DFT results

SevenNet-l3i5+D3(BJ) (machine-learned potential) predicts that Ba2PbSnF8 (space group P4mm) has a formation energy of -3.17 eV per atom. DFT-PBEsol predicts that rhombohedral SnSi3O8 (space group R3m, No. 160) (remark: doubtful: it includes the strain energy of another functional's geometry) has a formation energy of -2.41 eV per atom.